Calculations on C8N4H24BrCl [P2_1] with LDA (remark: doubtful: it includes the strain energy of another functional's geometry) yield an energy of mixing from C4N2H12Br and C4N2H12Cl in the P21/c structure of 0.381 meV/atom.